Simulation summary

At the LAK with a full core hole on r²SCAN geometries level, an O atom (neighbours Zn at 1.96 Å (which has 4 O), Zn at 2.09 Å (4 O), In at 2.11 Å (5 O), In at 2.30 Å (5 O)) in amorphous InGaZnO4 of low density (5.53 g/cm³) (defect-free, quenched sample 7, 1 eV broadening, energy scale calibrated to ZnO's measured peak) (remark: not checked against measurements; a learned potential made the glass) shows a peak cross-section of the O K-edge absorption (1st of 3 peaks) of 1.07 Mb, a peak cross-section of the O K-edge absorption (2nd of 3 peaks) of 0.91 Mb and a peak cross-section of the O K-edge absorption (3rd of 3 peaks) of 0.32 Mb.

According to LAK with a full core hole on r²SCAN geometries, an O atom (neighbours Zn at 1.89 Å (which has 4 O), Zn at 1.95 Å (4 O), In at 2.09 Å (5 O), Zn at 2.10 Å (5 O)) in amorphous In-Zn oxide (In:Zn = 1:3) (defect-free, quenched sample 7, 1 eV broadening, energy scale calibrated to ZnO's measured peak) (remark: not checked against measurements; a learned potential made the glass) has a peak cross-section of the O K-edge absorption (1st of 3 peaks) of 0.85 Mb, a peak cross-section of the O K-edge absorption (2nd of 3 peaks) of 0.65 Mb and a peak cross-section of the O K-edge absorption (3rd of 3 peaks) of 0.36 Mb.

At the r²SCAN with half a core hole level, an O atom (neighbours Ga at 1.78 Å (which has 4 O), Ga at 1.79 Å (4 O); 3.12 Å from the defect) at an O vacancy (charge +2; the missing O was bonded to 2 In and 1 Ga; nearest metals In at 2.2 Å, In at 2.3 Å, Ga at 2.8 Å, Ga at 3.3 Å and Ga at 3.5 Å) in amorphous In-Ga oxide (In:Ga = 1:2) (1 eV broadening, energy scale calibrated to ZnO's measured peak) (remark: not checked against measurements; a learned potential made the glass; includes a lasting rearrangement of the glass) shows a peak cross-section of the O K-edge absorption (1st of 3 peaks) of 1.18 Mb, a peak cross-section of the O K-edge absorption (2nd of 3 peaks) of 0.96 Mb and a peak cross-section of the O K-edge absorption (3rd of 3 peaks) of 0.50 Mb.

At the r²SCAN with a full core hole level, an O atom (neighbours Ga at 1.83 Å (which has 4 O), Zn at 1.86 Å (4 O), In at 2.17 Å (6 O); 2.95 Å from the defect) at an O vacancy (charge 0; the missing O was bonded to 2 In and 1 Zn; nearest metals In at 1.6 Å, In at 2.3 Å, Ga at 2.8 Å, Zn at 2.9 Å and Ga at 3.4 Å) in amorphous In-Ga-Zn-O (In:Ga:Zn = 3:2:1) (1 eV line broadening, absolute energy scale set by the measured peak of ZnO) (remark: not checked against measurements; a learned potential made the glass) shows a peak cross-section of the O K-edge absorption (1st of 4 peaks) of 1.09 Mb, a peak cross-section of the O K-edge absorption (2nd of 4 peaks) of 0.86 Mb, a peak cross-section of the O K-edge absorption (3rd of 4 peaks) of 0.42 Mb and a peak cross-section of the O K-edge absorption (4th of 4 peaks) of 0.37 Mb.

According to r²SCAN with a full core hole, an O atom (neighbours Ga at 1.86 Å (which has 4 O), Zn at 2.10 Å (4 O), Zn at 2.19 Å (4 O), In at 2.19 Å (5 O); 2.37 Å from the defect) at an O vacancy (charge 0; the missing O was bonded to 2 In, 1 Ga and 1 Zn; nearest metals In at 1.9 Å, In at 2.2 Å, Ga at 2.4 Å, Zn at 3.0 Å and Zn at 3.4 Å) in amorphous In-Ga-Zn-O (In:Ga:Zn = 2:1:3) (1 eV line broadening, absolute energy scale set by the measured peak of ZnO) (remark: not checked against measurements; a learned potential made the glass; includes a lasting rearrangement of the glass) has a peak cross-section of the O K-edge absorption (1st of 3 peaks) of 1.12 Mb, a peak cross-section of the O K-edge absorption (2nd of 3 peaks) of 0.65 Mb and a peak cross-section of the O K-edge absorption (3rd of 3 peaks) of 0.36 Mb.